Relaxed structures from a DFT study of these cases:
- an O vacancy with 2 N in place of 2 O beside it near the interface of amorphous SiO2 on amorphous InGaZnO4
- an O vacancy near the interface of amorphous SiO2 on amorphous InGaZnO4

They can include metastable forms and reference structures, such as a clean host or a free molecule. Learned potentials proposed many of the starting structures, and made any amorphous part.

A periodic cell (Ga20In20N2O147Si35Zn20, charge +1, net moment 1 μB), relaxed in r2SCAN:
244
Lattice="11 0 0 0 11 0 0 0 26.3236" pbc="T T T"
O 4.744 10.277 0.043
Si 9.294 10.064 0.071
O 7.602 9.955 0.171
O 9.76 0.526 0.421
O 6.733 1.89 0.482
Zn 0.45 5.793 0.542
O 1.541 7.485 0.508
Zn 8.849 2.119 0.634
O 4.63 3.723 0.592
Ga 6.269 0.147 0.722
O 2.147 2.51 0.716
O 2.093 10.419 0.814
In 5.386 5.779 0.888
O 9.545 6.022 0.977
O 6.622 7.448 1.136
O 9.995 9.018 1.127
In 8.613 7.563 1.876
Ga 0.907 8.742 1.875
Zn 3.007 3.883 1.963
O 9.055 3.299 2.135
In 1.902 1.02 2.176
O 1.095 4.776 2.168
O 6.025 10.803 2.484
O 4.299 5.443 2.67
Zn 4.593 9.407 2.672
Ga 10.698 3.674 2.817
O 2.684 8.478 2.831
O 10.953 7.515 3.079
O 5.98 2.912 3.164
O 0.702 10.256 3.156
O 0.455 2.067 3.277
O 3.497 10.95 3.335
O 3.148 2.528 3.407
Zn 7.842 2.604 3.422
O 8.149 8.578 3.63
Zn 3.669 7.023 3.728
Ga 5.564 4.581 3.788
Zn 0.846 5.962 3.846
Zn 7.444 10.349 3.788
O 7.019 5.716 3.893
In 5.024 1.257 3.996
O 8.54 0.931 4.127
Ga 2.239 9.862 4.145
O 5.109 8.285 4.24
O 10.345 4.645 4.417
In 10.618 0.658 4.576
Zn 6.839 7.497 4.816
In 9.963 8.252 4.759
O 2.409 6.225 4.969
Ga 2.502 2.211 5.125
O 6.237 10.964 5.244
O 1.679 0.563 5.41
In 8.41 5.029 5.352
O 7.324 3.245 5.54
O 4.785 4.649 5.454
O 2.639 9.093 5.731
O 10.072 10.016 5.74
O 4.171 1.846 5.904
O 8.634 7.027 5.876
Zn 5.061 9.448 5.904
O 1.786 3.642 6.034
In 7.954 1.279 6.24
O 10.144 1.933 6.212
Zn 10.858 3.735 6.181
O 0.229 7.233 6.158
Ga 3.115 4.945 6.255
Ga 1.984 7.568 6.513
Ga 5.661 3.593 6.755
O 6.22 8.036 6.825
O 9.518 4.846 7.25
In 2.06 10.576 7.291
O 3.188 6.444 7.416
O 6.166 1.909 7.505
Ga 10.003 6.732 7.475
O 4.279 10.224 7.545
Ga 4.537 1.058 7.682
O 6.603 4.985 7.658
Zn 9.898 10.008 7.657
O 3.927 3.947 7.779
Zn 5.307 6.571 7.84
O 7.9 10.693 7.755
Ga 7.449 8.842 7.934
Zn 10.529 1.79 8.224
O 8.631 2.249 8.298
O 9.203 8.247 8.295
O 1.741 8.686 8.255
O 0.315 0.03 8.422
O 2.808 1.323 8.394
Ga 8.022 4.035 8.527
Ga 2.579 3.116 8.7
O 0.426 6.253 8.738
O 0.731 3.314 8.827
Ga 7.093 1.224 9.113
In 2.336 7.003 9.434
O 4.503 7.629 9.354
O 5.187 0.729 9.632
Ga 10.869 4.762 9.61
O 6.834 8.878 9.678
In 4.808 9.672 9.682
O 6.874 3.127 9.82
O 9.023 4.928 9.841
Zn 1.008 9.637 9.944
O 3.357 3.184 10.475
O 7.825 0.465 10.645
Zn 5.282 3.853 10.653
In 8.493 9.401 10.849
O 2.922 10.182 10.771
O 3.421 5.896 10.895
O 10.449 10.165 10.946
O 6.224 5.669 10.992
In 3.262 1.179 11.083
Ga 4.938 6.939 11.056
O 1.406 8.002 11.144
O 0.536 4.976 11.347
Ga 8.048 5.673 11.28
O 9.945 2.264 11.431
In 7.88 2.331 11.575
Zn 2.42 4.485 11.683
O 8.963 7.208 11.67
Ga 10.755 0.699 11.926
O 4.795 8.561 11.988
O 1.398 1.513 12.182
O 5.86 2.599 12.154
Zn 10.294 3.863 12.435
O 8.244 4.242 12.45
In 0.141 6.927 12.419
In 2.698 8.857 12.711
O 7.58 9.399 12.726
O 3.77 1.472 13.173
Ga 5.693 9.485 13.432
O 6.054 0.347 13.544
Si 5.325 1.821 13.485
O 10.007 10.98 13.525
O 2.723 4.32 13.592
O 2.171 6.9 13.579
Zn 8.313 7.768 13.636
Zn 8.015 0.02 13.745
O 10.325 5.494 13.713
O 10.203 8.268 13.764
O 1.307 9.89 13.822
O 8.364 1.923 14.001
In 2.025 2.283 14.055
O 4.679 6.248 14.136
Si 10.787 9.703 14.237
Si 3.097 5.774 14.297
O 7.25 6.11 14.257
O 10.897 3.095 14.431
In 7.216 4.022 14.365
O 3.971 9.515 14.372
O 5.605 2.824 14.706
N 6.526 8.433 14.75
Si 5.981 6.833 14.977
Si 9.459 2.405 15.107
Si 10.294 4.676 15.073
N 8.895 3.922 15.627
O 10.286 9.797 15.794
O 2.947 5.6 15.886
O 2.144 2.123 16.025
Si 3.97 9.776 15.987
O 9.94 1.344 16.197
O 0.193 5.343 16.193
O 5.318 10.63 16.277
O 2.678 10.577 16.515
O 7.883 10.833 16.467
O 5.915 6.583 16.579
Si 9.502 10.862 16.707
O 4.099 8.402 16.836
Si 6.476 0.209 17.226
Si 2.413 1.048 17.175
O 4.404 3.806 17.209
Si 3.335 5.003 17.332
O 6.253 1.808 17.384
Si 4.974 7.34 17.696
Si 0.467 5.281 17.779
Si 4.927 2.511 18.024
O 1.918 4.59 18.011
O 3.727 1.432 18.058
O 1.171 0.974 18.201
O 4.011 6.165 18.243
O 9.897 10.653 18.244
O 0.469 6.822 18.281
O 10.337 4.439 18.555
O 6.467 10.559 18.703
O 5.801 8.046 18.913
Si 10.876 0.647 19.088
O 9.969 1.954 19.381
O 5.329 2.965 19.522
O 2.485 8.058 19.51
Si 1.069 7.296 19.697
Si 5.843 9.485 19.729
Si 10.204 3.473 19.845
O 4.299 9.806 20.114
O 3.084 3.932 20.515
O 0.098 8.335 20.466
O 0.324 10.966 20.467
O 1.311 5.984 20.597
O 0.576 3.479 20.689
Si 4.662 3.746 20.755
O 8.985 4.002 20.78
Si 3.291 8.723 20.751
O 5.283 5.237 20.885
Si 1.714 4.516 21.116
O 6.622 9.572 21.143
Si 0.605 9.633 21.317
O 4.073 7.566 21.583
O 2.185 9.464 21.668
Si 5.004 6.328 22.043
O 4.89 2.922 22.119
Si 8.742 3.859 22.37
O 6.463 6.874 22.424
O 7.476 2.916 22.651
O 1.839 4.663 22.716
O 10.829 9.718 22.709
Si 6.707 10.222 22.656
O 6.026 0.692 22.758
O 8.906 7.921 22.84
O 8.299 10.477 22.912
Si 6.042 2.274 23.04
O 10.117 3.337 23.033
O 8.474 5.306 23.116
O 4.308 5.541 23.302
Si 7.823 6.809 23.251
Si 9.405 9.391 23.352
O 6.083 9.263 23.777
Si 2.867 5.038 23.89
O 5.693 2.648 24.583
Si 10.559 3.387 24.596
O 2.321 6.336 24.711
O 0.736 2.308 24.817
O 2.959 3.688 24.795
O 7.556 6.903 24.855
O 9.619 9.426 24.944
O 2.987 0.906 25.129
O 2.815 9.075 25.063
O 10.898 4.886 25.168
Si 2.242 2.353 25.425
O 9.131 3.127 25.359
In 8.69 5.22 25.64
In 6.168 8.436 25.622
Si 2.733 7.562 25.69
Si 3.14 10.457 25.89
Si 5.918 3.151 26.105
O 6.821 4.519 26.214
O 4.287 7.259 26.158

A periodic cell (Ga20In20N2O147Si35Zn20, charge +1, net moment 1 μB), relaxed in r2SCAN:
244
Lattice="11 0 0 0 11 0 0 0 26.3236" pbc="T T T"
Si 9.322 10.085 0.094
O 4.763 10.305 0.054
O 7.628 9.98 0.167
O 9.777 0.554 0.426
O 6.735 1.907 0.456
O 1.55 7.505 0.525
Zn 8.858 2.145 0.622
O 4.638 3.762 0.592
Zn 0.469 5.806 0.565
Ga 6.289 0.166 0.736
O 2.162 2.528 0.726
O 2.117 10.445 0.829
In 5.399 5.812 0.936
O 9.567 6.047 0.992
O 6.636 7.483 1.161
O 10.003 9.046 1.167
In 8.632 7.577 1.901
Ga 0.923 8.745 1.905
Zn 3.018 3.893 1.986
O 9.062 3.304 2.139
In 1.93 1.034 2.198
O 1.103 4.78 2.183
O 6.058 10.797 2.496
O 4.31 5.439 2.699
Zn 4.628 9.398 2.703
Ga 10.707 3.671 2.825
O 2.712 8.477 2.845
O 10.969 7.516 3.099
O 5.995 2.886 3.166
O 0.73 10.258 3.17
O 0.455 2.06 3.274
O 3.529 10.948 3.35
O 3.157 2.53 3.432
Zn 7.861 2.586 3.431
O 8.154 8.553 3.665
Ga 5.574 4.552 3.803
Zn 3.679 7.02 3.764
Zn 7.466 10.328 3.811
O 7.028 5.687 3.916
Zn 0.853 5.958 3.873
In 5.057 1.236 4.03
O 8.556 0.915 4.138
Ga 2.265 9.864 4.157
O 5.132 8.266 4.269
O 10.357 4.632 4.43
In 10.638 0.65 4.586
In 9.97 8.237 4.784
Zn 6.846 7.457 4.866
O 2.423 6.204 4.988
Ga 2.543 2.204 5.161
O 6.26 10.925 5.272
O 1.702 0.558 5.419
In 8.413 4.993 5.379
O 4.788 4.595 5.458
O 7.329 3.205 5.556
O 2.641 9.073 5.735
O 10.075 10.01 5.751
O 4.209 1.82 5.933
O 8.644 6.996 5.893
Zn 5.081 9.393 5.949
O 1.825 3.621 6.101
O 10.158 1.927 6.215
Zn 10.89 3.725 6.182
O 0.241 7.204 6.157
In 7.967 1.247 6.26
Ga 3.15 4.955 6.286
Ga 1.991 7.555 6.539
Ga 5.653 3.547 6.774
O 6.222 7.974 6.891
O 9.542 4.813 7.261
In 2.085 10.547 7.296
O 3.209 6.449 7.438
O 6.181 1.863 7.536
Ga 10.018 6.707 7.48
O 4.289 10.155 7.576
Ga 4.575 0.977 7.723
O 6.617 4.939 7.67
Zn 9.925 9.982 7.671
O 3.957 3.945 7.809
O 7.918 10.67 7.791
Ga 7.466 8.815 7.947
Zn 5.36 6.543 8.066
Zn 10.546 1.77 8.21
O 8.645 2.198 8.318
O 9.224 8.226 8.292
O 1.73 8.664 8.254
O 0.338 0.018 8.42
O 2.834 1.288 8.381
Ga 8.016 3.971 8.524
Ga 2.579 3.082 8.652
O 0.428 6.238 8.747
O 0.736 3.284 8.842
Ga 7.112 1.16 9.144
In 2.369 6.986 9.444
Ga 10.851 4.741 9.585
O 4.487 7.538 9.555
O 5.205 0.632 9.658
O 6.867 8.857 9.687
O 6.86 3.077 9.82
O 9.003 4.877 9.833
In 4.828 9.557 9.783
Zn 1.006 9.626 9.939
O 3.357 3.114 10.428
Zn 5.244 3.864 10.571
O 7.815 0.45 10.729
O 6.169 5.675 10.84
O 2.903 10.169 10.802
O 3.298 5.754 10.866
In 8.492 9.394 10.854
O 10.431 10.193 10.911
In 3.291 1.147 11.06
O 1.426 8.027 11.135
Ga 7.969 5.69 11.167
O 0.465 4.945 11.345
O 9.862 2.321 11.44
Ga 4.775 6.724 11.479
In 7.802 2.356 11.61
Zn 2.316 4.311 11.609
O 8.966 7.189 11.563
Ga 10.71 0.755 11.852
O 1.363 1.557 12.108
O 5.773 2.598 12.127
O 4.781 8.591 12.055
Zn 10.174 3.926 12.427
In 0.264 6.874 12.402
O 8.106 4.332 12.463
In 2.684 8.932 12.731
O 7.563 9.305 12.785
O 3.728 1.424 13.184
O 4.664 6.036 13.334
Zn 8.505 7.678 13.427
O 9.986 0.015 13.463
O 6.044 0.351 13.506
Si 5.28 1.816 13.467
O 2.541 4.287 13.543
O 2.171 6.929 13.545
Ga 5.676 9.488 13.467
Zn 8.004 0.02 13.688
O 10.204 5.581 13.688
O 10.317 8.317 13.665
O 1.338 10.027 13.854
O 8.299 1.942 13.983
In 1.952 2.248 14.011
Si 3.207 5.738 14.007
Si 10.804 9.771 14.187
In 7.092 4.13 14.342
O 10.816 3.163 14.411
O 7.428 6.303 14.494
O 3.995 9.498 14.459
O 5.563 2.835 14.683
Si 10.226 4.732 15.038
N 6.638 8.81 14.993
Si 9.377 2.463 15.078
Si 6.603 7.236 15.456
N 8.806 3.987 15.585
O 3.405 5.71 15.632
O 10.245 9.841 15.73
O 2.16 2.136 15.976
Si 4.021 9.85 16.049
O 0.15 5.428 16.126
O 9.912 1.406 16.154
O 5.331 10.776 16.297
O 2.721 10.617 16.602
O 7.905 10.864 16.569
Si 9.525 10.919 16.686
O 6.22 6.791 16.913
O 4.256 8.512 16.941
O 4.576 3.898 17.12
Si 3.5 5.092 17.122
Si 2.463 1.13 17.175
Si 6.5 0.281 17.278
O 6.345 1.884 17.429
O 2.049 4.67 17.707
Si 0.577 5.347 17.679
Si 5.024 7.46 17.882
O 3.782 1.572 18.023
Si 5.009 2.619 18.003
O 1.242 1.099 18.228
O 4.068 6.212 18.165
O 0.628 6.879 18.215
O 10.007 10.708 18.198
O 10.508 4.49 18.527
O 6.416 10.608 18.745
Si 10.934 0.721 19.071
O 5.761 8.113 19.162
O 10.008 2.021 19.351
O 5.388 3.1 19.497
O 2.589 8.105 19.562
Si 1.16 7.341 19.666
Si 10.283 3.536 19.818
Si 5.837 9.61 19.865
O 4.303 9.932 20.277
O 0.35 0.015 20.447
O 0.156 8.373 20.409
O 3.108 3.962 20.468
O 1.354 6.005 20.542
O 0.627 3.502 20.702
Si 4.687 3.834 20.738
O 9.064 4.09 20.743
Si 3.308 8.797 20.849
O 5.246 5.347 20.892
Si 1.759 4.553 21.106
O 6.678 9.716 21.227
Si 0.596 9.675 21.296
O 4.067 7.648 21.706
O 2.155 9.509 21.716
O 4.931 2.999 22.092
Si 5.01 6.396 22.098
Si 8.791 3.931 22.332
O 6.478 6.936 22.441
O 7.515 2.988 22.583
O 1.901 4.731 22.698
O 10.79 9.771 22.665
O 6.04 0.788 22.847
Si 6.72 10.32 22.761
O 8.894 7.995 22.858
Si 6.082 2.382 23.038
O 10.147 3.394 23.022
O 8.51 5.37 23.082
O 8.303 10.562 23.058
Si 7.84 6.855 23.263
O 4.354 5.575 23.353
Si 9.413 9.446 23.397
O 6.063 9.325 23.825
Si 2.899 5.069 23.911
O 5.753 2.813 24.566
Si 10.568 3.419 24.593
O 2.34 6.358 24.733
O 0.742 2.336 24.823
O 2.964 3.704 24.791
O 7.569 6.921 24.867
O 9.697 9.435 24.978
O 2.998 0.929 25.135
O 2.832 9.097 25.081
O 10.908 4.912 25.179
O 9.132 3.155 25.34
Si 2.248 2.373 25.436
In 8.706 5.248 25.661
Si 2.748 7.587 25.714
In 6.175 8.461 25.652
Si 3.159 10.483 25.904
Si 5.942 3.205 26.125
O 4.3 7.283 26.188
O 6.863 4.554 26.31

A periodic cell (Ga20In20N2O147Si35Zn20, charge +1, net moment 1 μB), relaxed in r2SCAN:
244
Lattice="11 0 0 0 11 0 0 0 26.3236" pbc="T T T"
O 6.886 4.531 0.002
Si 9.33 10.078 0.106
O 4.755 10.283 0.083
O 7.637 9.965 0.189
O 9.78 0.549 0.441
O 6.73 1.886 0.417
O 1.563 7.474 0.525
Zn 8.849 2.142 0.613
O 4.646 3.746 0.57
Zn 0.462 5.788 0.584
Ga 6.29 0.151 0.737
O 2.167 2.506 0.735
O 2.097 10.42 0.819
In 5.421 5.792 0.929
O 9.558 6.028 1.004
O 6.657 7.465 1.171
O 10.019 9.039 1.176
In 8.649 7.579 1.914
Ga 0.931 8.742 1.893
Zn 3.017 3.885 1.972
In 1.895 1.01 2.199
O 9.07 3.233 2.187
O 1.079 4.744 2.2
O 6.06 10.8 2.504
O 4.319 5.417 2.682
Zn 4.619 9.399 2.698
O 2.716 8.473 2.838
Ga 10.706 3.629 2.872
O 10.971 7.499 3.095
O 0.739 10.27 3.147
O 6.019 2.865 3.181
O 3.507 10.951 3.334
O 0.486 2.048 3.367
Zn 7.873 2.504 3.472
O 3.161 2.563 3.452
Zn 3.68 7.007 3.734
O 8.178 8.571 3.685
Ga 5.574 4.536 3.792
O 7.034 5.658 3.918
Zn 0.824 5.929 3.881
Zn 7.409 10.309 3.876
In 5.033 1.23 4.007
O 8.568 0.849 4.245
Ga 2.25 9.852 4.158
O 5.141 8.243 4.257
O 10.377 4.555 4.509
In 10.653 0.626 4.667
In 9.974 8.193 4.801
O 2.43 6.158 4.935
Zn 6.842 7.436 4.868
Ga 2.547 2.236 5.164
O 6.163 10.92 5.286
O 1.759 0.585 5.423
In 8.421 4.98 5.382
O 4.787 4.613 5.46
O 7.31 3.194 5.593
O 2.66 9.03 5.717
O 10.603 9.854 5.774
O 4.247 1.918 5.923
O 8.6 6.993 5.878
Zn 5.029 9.34 5.959
O 0.201 7.01 6.125
O 10.13 1.888 6.321
O 1.879 3.577 6.315
Zn 10.87 3.686 6.321
Ga 3.172 5.007 6.277
In 7.938 1.27 6.352
Ga 1.905 7.542 6.503
Ga 5.667 3.541 6.733
O 6.223 7.973 6.929
O 9.46 4.806 7.313
In 2 10.513 7.269
O 3.013 6.4 7.449
Ga 10.021 6.654 7.534
O 8.183 10.533 7.464
Ga 4.515 0.998 7.63
O 6.147 1.855 7.602
Zn 10.049 9.863 7.634
O 4.243 10.179 7.564
O 6.606 4.94 7.681
O 4.025 3.926 7.909
Ga 7.533 8.857 7.864
O 1.573 8.634 8.179
O 2.764 1.295 8.273
Zn 5.705 6.643 8.349
O 9.231 8.159 8.303
Zn 10.375 1.693 8.352
O 8.505 2.248 8.449
Ga 2.394 3.087 8.42
O 0.32 0.021 8.491
Ga 7.992 4.054 8.592
O 0.573 3.275 8.806
O 0.361 6.189 8.841
Ga 6.845 1.476 9.386
In 2.309 6.989 9.394
O 4.38 7.659 9.466
O 6.858 9.11 9.576
O 5.06 0.732 9.676
Ga 10.795 4.702 9.715
In 4.785 9.639 9.713
Zn 4.872 4.149 9.782
O 6.632 3.304 9.923
O 8.962 4.833 9.988
Zn 0.94 9.597 9.954
O 3.114 3.096 10.267
O 6.317 6.137 10.419
O 3.543 5.602 10.566
O 2.803 10.139 10.652
O 7.731 0.707 10.807
In 3.134 1.139 10.79
In 8.418 9.605 10.855
O 10.408 10.267 10.95
O 1.443 7.974 11.124
Ga 7.959 5.872 11.227
Ga 4.821 6.807 11.271
O 9.879 2.399 11.426
O 0.541 4.975 11.415
Zn 2.444 4.383 11.546
O 9.018 7.336 11.564
In 7.862 2.688 11.72
Ga 10.692 0.806 11.897
O 4.777 8.542 12.025
O 1.295 1.79 12.241
O 5.853 2.405 12.375
In 0.122 6.943 12.383
Zn 0.048 3.464 12.517
O 7.573 4.613 12.523
In 2.736 8.979 12.714
O 3.724 0.801 12.796
O 7.648 9.532 12.763
O 4.521 5.716 13.094
Si 5.13 1.367 13.409
O 9.997 0.195 13.526
O 2.396 4.221 13.504
O 2.157 6.902 13.476
Zn 8.533 7.838 13.522
Ga 5.859 9.12 13.549
Zn 7.977 0.214 13.667
In 5.864 4.143 13.696
O 10.37 8.493 13.658
O 1.393 10.177 13.737
O 6.007 0.085 13.819
O 9.922 5.86 13.767
O 8.125 2.156 14.042
Si 3.093 5.672 13.954
In 2.435 2.063 14.06
Si 10.867 9.934 14.178
N 6.78 7.629 14.278
O 10.592 3.357 14.41
O 4.617 2.459 14.517
O 4.107 9.166 14.511
Si 10.13 4.917 15.014
Si 9.189 2.652 15.143
O 6.427 5.061 15.416
O 3.454 5.651 15.543
Si 6.556 6.618 15.512
O 10.418 10.041 15.748
N 8.812 4.187 15.899
O 1.918 1.955 15.969
O 0.193 5.474 16.072
Si 4.034 9.622 16.078
O 9.701 1.553 16.193
O 5.38 10.459 16.362
O 2.741 10.505 16.459
O 7.902 10.741 16.474
Si 9.501 0.003 16.661
O 4.461 3.709 16.997
O 6.45 7.175 17
Si 2.411 0.962 17.129
Si 3.573 5.037 17.056
O 4.107 8.363 17.087
Si 6.517 0.126 17.26
O 6.279 1.73 17.326
Si 0.614 5.385 17.629
O 2.1 4.746 17.66
Si 4.956 2.486 17.916
Si 5.126 7.434 17.924
O 3.742 1.421 17.95
O 4.333 6.042 18.079
O 1.249 0.867 18.241
O 0.641 6.904 18.198
O 9.889 10.756 18.196
O 10.573 4.499 18.489
O 6.496 10.541 18.77
Si 10.895 0.677 19.076
O 10.061 2.042 19.307
O 5.729 8.069 19.285
O 5.338 3.044 19.39
O 2.623 8.065 19.563
Si 1.178 7.331 19.657
Si 10.329 3.551 19.782
Si 5.864 9.586 19.906
O 4.33 9.935 20.31
O 3.127 3.957 20.447
O 0.173 8.355 20.406
O 1.359 5.988 20.526
O 0.243 10.99 20.482
O 0.655 3.488 20.689
Si 4.711 3.801 20.663
O 9.111 4.101 20.718
Si 3.33 8.783 20.843
O 5.276 5.312 20.854
Si 1.782 4.544 21.092
Si 0.593 9.653 21.303
O 6.706 9.716 21.266
O 4.061 7.617 21.713
O 2.165 9.518 21.681
O 4.984 2.957 22.011
Si 5.019 6.36 22.062
Si 8.826 3.932 22.304
O 6.479 6.917 22.422
O 7.555 2.978 22.545
O 1.916 4.714 22.686
O 10.828 9.71 22.7
Si 6.755 10.321 22.79
O 6.077 0.787 22.886
O 8.89 7.987 22.869
Si 6.118 2.386 23.005
O 10.171 3.397 23.019
O 8.525 5.363 23.064
O 8.341 10.559 23.081
Si 7.837 6.839 23.249
O 4.374 5.526 23.32
Si 9.434 9.425 23.414
Si 2.921 5.04 23.895
O 6.095 9.324 23.853
O 5.776 2.86 24.522
Si 10.578 3.414 24.593
O 2.375 6.329 24.728
O 0.743 2.323 24.836
O 2.97 3.676 24.784
O 7.558 6.892 24.855
O 9.703 9.412 24.999
O 3.002 0.907 25.144
O 2.844 9.07 25.084
O 10.916 4.905 25.186
O 9.14 3.15 25.339
Si 2.253 2.353 25.439
In 8.715 5.247 25.651
Si 2.763 7.558 25.714
In 6.192 8.44 25.663
Si 3.157 10.457 25.909
Si 5.95 3.198 26.095
O 4.317 7.266 26.196

A periodic cell (Ga20In20N2O147Si35Zn20, charge +1, net moment 1 μB), relaxed in r2SCAN:
244
Lattice="11 0 0 0 11 0 0 0 26.3236" pbc="T T T"
O 6.886 4.552 0.037
O 7.641 9.992 0.138
Si 9.338 10.107 0.062
O 4.716 10.291 0.187
O 9.774 0.576 0.421
O 6.725 1.91 0.44
O 1.581 7.494 0.534
O 4.64 3.788 0.606
Zn 0.498 5.813 0.581
Ga 6.297 0.169 0.728
Zn 8.837 2.152 0.672
O 2.163 2.539 0.754
O 2.031 10.438 0.82
In 5.448 5.824 0.971
O 9.605 6.034 1.058
O 10.031 9.065 1.125
O 6.743 7.461 1.178
Ga 0.929 8.818 1.871
Zn 3.015 3.937 1.988
In 8.729 7.606 1.972
In 1.857 1.066 2.206
O 9.052 3.286 2.203
O 1.094 4.804 2.222
O 6.085 10.866 2.499
Zn 4.587 9.488 2.607
O 4.318 5.486 2.699
O 2.651 8.54 2.834
Ga 10.684 3.717 2.878
O 10.915 7.582 3.102
O 6.026 2.962 3.173
O 0.707 10.349 3.152
O 3.493 0.015 3.28
O 0.467 2.135 3.373
O 3.169 2.615 3.449
Zn 7.875 2.588 3.531
Zn 3.652 7.088 3.711
O 8.19 8.628 3.726
Ga 5.575 4.616 3.812
Zn 0.803 6.019 3.886
Zn 7.395 10.372 3.891
In 5.019 1.31 3.958
O 7.032 5.76 3.961
O 5.107 8.341 4.15
Ga 2.238 9.935 4.15
O 8.575 0.898 4.253
O 10.322 4.676 4.487
In 10.661 0.694 4.672
Zn 6.79 7.546 4.814
In 9.991 8.301 4.848
O 2.413 6.255 4.941
Ga 2.57 2.317 5.174
O 6.112 -0.001 5.252
O 1.795 0.657 5.396
O 4.769 4.702 5.457
In 8.372 5.104 5.45
O 7.315 3.255 5.572
O 2.717 9.116 5.697
O 10.758 9.92 5.808
O 4.289 2.028 5.916
Zn 4.959 9.444 5.888
O 8.638 7.137 6.02
O 0.242 7.117 6.145
O 1.851 3.678 6.235
Zn 10.87 3.765 6.245
In 7.933 1.331 6.346
O 10.143 1.959 6.312
Ga 3.142 5.066 6.266
Ga 1.96 7.635 6.503
Ga 5.611 3.561 6.708
O 6.165 8.021 6.771
O 8.236 10.454 7.181
O 9.492 4.867 7.273
In 1.992 10.587 7.257
O 3.192 6.533 7.402
Ga 10.04 6.743 7.535
Ga 4.516 1.026 7.637
O 6.149 1.884 7.594
O 6.575 5.006 7.591
Zn 10.07 9.941 7.632
O 4.252 10.216 7.575
Ga 7.517 8.845 7.719
O 3.985 4.019 7.906
Zn 5.332 6.691 8.004
O 2.764 1.363 8.178
O 1.62 8.711 8.185
Zn 10.397 1.786 8.31
O 8.491 2.292 8.418
O 9.238 8.248 8.435
O 0.316 0.089 8.53
Ga 2.433 3.113 8.524
Ga 7.963 4.122 8.527
O 0.599 3.326 8.817
O 0.441 6.249 8.756
Ga 6.818 1.55 9.382
In 2.338 7.082 9.409
O 6.901 9.232 9.42
O 4.425 7.678 9.461
Ga 10.811 4.793 9.636
O 5.068 0.772 9.678
Zn 4.854 4.311 9.839
O 8.967 4.999 9.819
In 4.829 9.661 9.76
O 6.597 3.402 9.852
Zn 1.046 9.766 10.038
O 3.181 3.132 10.297
O 3.45 5.661 10.581
O 6.27 6.062 10.609
In 8.64 9.236 10.58
O 7.741 0.851 10.807
O 2.878 10.257 10.755
In 3.335 1.236 11.041
O 10.404 10.355 10.992
O 1.461 8.062 11.143
Ga 7.977 5.902 11.18
O 0.47 5.058 11.364
Ga 4.784 6.801 11.386
O 9.694 2.524 11.515
Zn 2.326 4.38 11.536
O 9.138 7.296 11.544
Ga 10.677 1.025 11.661
In 7.554 2.876 11.722
O 4.768 8.65 11.942
O 1.328 1.754 11.986
O 5.64 2.334 12.275
Zn 10.077 4.156 12.432
O 7.63 9.453 12.38
O 8.14 4.654 12.5
In 0.213 6.956 12.459
Zn 7.595 0.303 12.661
In 2.754 8.96 12.748
O 4.436 6.16 13.125
O 3.579 1.143 13.176
Zn 8.507 8.021 13.427
O 5.898 0.02 13.54
Si 5.136 1.467 13.54
O 2.482 4.32 13.478
O 10.332 8.611 13.508
Ga 5.818 9.136 13.46
O 2.032 6.981 13.624
O 10.248 0.461 13.651
O 1.441 10.142 13.828
O 8.128 1.902 13.94
In 1.981 2.281 13.918
O 10.232 5.595 13.868
Si 3.119 5.787 13.966
Si 10.917 9.94 14.191
N 6.873 7.874 14.331
O 10.598 3.053 14.354
Si 9.615 1.729 14.545
O 4.111 9.179 14.511
O 5.266 2.251 14.92
O 6.295 5.175 14.954
Si 10.149 4.58 15.108
Si 6.488 6.662 15.323
In 6.905 3.286 15.426
O 3.434 5.678 15.583
O 10.315 9.892 15.704
O 2.018 2.105 15.888
N 8.667 4.294 15.908
Si 4.053 9.711 16.046
O 9.677 1.349 16.108
O 0.298 4.971 16.14
O 5.391 10.592 16.308
O 2.757 10.6 16.422
Si 9.492 10.835 16.724
O 7.894 10.628 16.758
O 6.351 7.055 16.87
Si 2.45 1.079 17.031
O 4.721 3.847 17.058
Si 3.636 5.071 17.072
O 4.142 8.493 17.104
Si 6.48 0.151 17.327
O 6.381 1.817 17.367
O 2.24 4.592 17.743
Si 0.7 5.103 17.685
O 3.775 1.523 17.877
Si 5.132 7.475 17.864
Si 5 2.54 17.967
O 1.267 1.038 18.125
O 4.274 6.138 18.113
O 0.611 6.66 18.168
O 10.073 10.62 18.193
O 10.689 4.224 18.577
O 6.24 10.689 18.852
Si 0.046 0.591 19.053
O 5.799 8.115 19.199
O 10.1 1.833 19.476
O 5.339 2.974 19.476
Si 1.077 7.175 19.629
O 2.528 7.899 19.555
Si 10.396 3.354 19.904
Si 5.737 9.587 19.924
O 0.075 8.24 20.337
O 4.179 9.788 20.32
O 0.601 10.828 20.341
O 3.157 4.023 20.505
O 1.206 5.866 20.561
Si 4.721 3.755 20.741
O 0.721 3.325 20.824
O 9.144 3.955 20.752
Si 3.25 8.577 20.845
O 5.417 5.205 20.927
Si 1.769 4.487 21.164
Si 0.59 9.503 21.247
O 6.567 9.732 21.289
O 4.071 7.443 21.649
O 2.086 9.178 21.781
O 4.924 2.888 22.079
Si 5.08 6.274 22.095
Si 8.808 3.868 22.335
O 6.493 6.927 22.465
O 10.714 9.782 22.545
O 7.515 2.939 22.58
O 1.928 4.726 22.742
Si 6.662 10.292 22.827
O 8.911 7.963 22.865
O 6.012 0.762 22.995
O 8.525 5.331 23.019
Si 6.081 2.361 23.073
O 10.145 3.347 23.071
O 8.251 10.518 23.081
Si 7.873 6.805 23.253
O 4.422 5.469 23.36
Si 9.399 9.433 23.37
Si 2.956 5.029 23.937
O 6.01 9.287 23.887
O 5.757 2.884 24.571
Si 10.573 3.412 24.636
O 2.987 3.663 24.812
O 2.434 6.328 24.766
O 0.744 2.325 24.865
O 7.618 6.871 24.862
O 9.737 9.47 24.943
O 2.859 9.081 25.108
O 3.007 0.912 25.178
O 10.924 4.913 25.2
O 9.142 3.168 25.398
Si 2.253 2.355 25.465
In 8.732 5.251 25.731
Si 2.795 7.572 25.743
In 6.247 8.414 25.683
Si 3.138 10.464 25.947
Si 5.941 3.225 26.14
O 4.349 7.299 26.242
